First-principles data

[DFT-PBEsol] Ag2CaIn(110) slab (Fm-3m), 7.3 Å film (remark: doubtful): N(E) within ~0.2 eV of EF = 0.425 states/eV per atom
[v2-sregTM] C5NbTa4 (I4/m): N(E) within ~0.2 eV of EF = 0.322 states/eV per atom
[DFT-r2SCAN] Ag3BaIn, (100)-oriented film, about 8 Å thick, with Au for the outermost Ag: N(E) within ~0.2 eV of EF = 0.462 states/eV per atom
[optB86b-vdW] AgY4Zn(110) slab (P4/mmm), 12.5 Å film: N(E) within ~0.2 eV of EF = 1.422 states/eV per atom
[DFT-HSE06] Pd5Zn4Al (P4/mmm), (110) surface, 4.4 Å film: N(E) within ~0.2 eV of EF = 0.341 states/eV per atom
[DFT (LDA)] IrMg4PtSi2(11-20) slab (P-6m2), 8.4 Å film: N(E) within ~0.2 eV of EF = 0.285 states/eV per atom
[TASK] Po (R-3m): N(E) within ~0.2 eV of EF = 0.510 states/eV per atom, Fermi velocity averaged over the Fermi surface = 17.90 10⁵ m/s
[DFT-HSE06] C4Mo3W(100) slab (Pmn21), 5.8 Å film: N(E) within ~0.2 eV of EF = 0.411 states/eV per atom
[DFT-r2SCAN] CrRu2(001) slab (C2/m), 18.1 Å film (remark: doubtful: the run may have ended in a false, metastable or unconverged electronic or spin state): N(E) within ~0.2 eV of EF = 1.052 states/eV per atom, spin polarisation near the Fermi level = 8.71 %, maximum spin magnetic moment on a single atom = 2.063 Bohr magnetons
[PBEsol+D3(BJ)] Bi (P63/mmc) (remark: doubtful: the k-mesh, or the interpolation on it, may be too coarse): N(E) within ~0.2 eV of EF = 0.406 states/eV per atom, Fermi velocity averaged over the Fermi surface = 2.906 10⁵ m/s
[DFT-r2SCAN] Rh6Ti5V(010) slab (Immm), 10.3 Å film: N(E) within ~0.2 eV of EF = 0.500 states/eV per atom, spin polarisation near the Fermi level = -5.02 %, maximum spin magnetic moment on a single atom = 2.585 Bohr magnetons
[rev-vdW-DF2] monoclinic 1T'-Te2W, two-dimensional (2D) nanosheet, 2 layers: N(E) within ~0.2 eV of EF = 0.183 states/eV per atom
[OFR2] CuGaNSr(100) slab (P4/nmm), 11.2 Å film: N(E) within ~0.2 eV of EF = 0.255 states/eV per atom
[PBEsol+SOC] AsCaHMn (P4/nmm): N(E) within ~0.2 eV of EF = 0.365 states/eV per atom, maximum spin magnetic moment on a single atom = 1.794 Bohr magnetons, magnitude of the largest atomic orbital magnetic moment = 0.028 Bohr magnetons
[r2SCAN-L] Ir4Nb5Pd (P4/mmm): N(E) within ~0.2 eV of EF = 0.820 states/eV per atom
[DFT-PBEsol] CuGe2LaRh(100) slab (I-4m2), 4.2 Å film: N(E) within ~0.2 eV of EF = 0.485 states/eV per atom
[DFT (LDA)] TiPd2 (I4/mmm): N(E) within ~0.2 eV of EF = 0.698 states/eV per atom, Fermi velocity averaged over the Fermi surface = 3.257 10⁵ m/s
[DFT-HSE06] GeLa3N, (100)-oriented film, about 10 Å thick (on the ordered crystal's own axes), with Lu for the outermost La: N(E) within ~0.2 eV of EF = 0.494 states/eV per atom
[SOGGA] Co3Ga2Al2 (R-3m): N(E) within ~0.2 eV of EF = 0.700 states/eV per atom
[DFT-r2SCAN] MoTa8(101) slab (I4/mmm), 12.3 Å film (remark: doubtful): N(E) within ~0.2 eV of EF = 0.992 states/eV per atom
[r2SCAN+SOC] AlAuNb (I4mm): N(E) within ~0.2 eV of EF = 0.545 states/eV per atom, Fermi velocity averaged over the Fermi surface = 3.872 10⁵ m/s
[TM] ScTi3(001) slab (Cmcm), 7.0 Å film: N(E) within ~0.2 eV of EF = 1.865 states/eV per atom
[DFT-HSE06] Ca2GaPd2(100) slab (C2/c), 14.3 Å film: N(E) within ~0.2 eV of EF = 0.373 states/eV per atom
[DFT (LDA)] orthorhombic Cu2GeSe3 (Imm2), (010) surface, 17.5 Å film: N(E) within ~0.2 eV of EF = 0.138 states/eV per atom
[WC] LaRh9Sc2(100) slab (C2/m), 4.2 Å film: N(E) within ~0.2 eV of EF = 1.383 states/eV per atom
[DFT-PBEsol] NbAu2Zn3 (P4/mmm), (101) surface, 5.5 Å film: N(E) within ~0.2 eV of EF = 0.590 states/eV per atom
[DFT-r2SCAN] CaMg5Sn6, (010)-oriented film, about 14 Å thick ({110} on the underlying tetragonal axes) (remark: doubtful): N(E) within ~0.2 eV of EF = 0.412 states/eV per atom
[SG4] CaSc2Zn9 (C2/m), (100) surface, 8.5 Å film: N(E) within ~0.2 eV of EF = 0.683 states/eV per atom
[HISS] LaScGa2 (Fm-3m): N(E) within ~0.2 eV of EF = 0.359 states/eV per atom, Fermi velocity averaged over the Fermi surface = 6.845 10⁵ m/s
[DFT (LDA)] Ir3MoTi4(100) slab (I4/mmm), 4.4 Å film: N(E) within ~0.2 eV of EF = 0.697 states/eV per atom
[DFT-PBEsol] Hf4AuZnC2 (P-6m2), (11-20) surface, 8.1 Å film: N(E) within ~0.2 eV of EF = 0.614 states/eV per atom
[r2SCAN+D3(BJ)-ATM] Cu2Nb(10-11) slab (P6/mmm), 10.5 Å film: N(E) within ~0.2 eV of EF = 0.439 states/eV per atom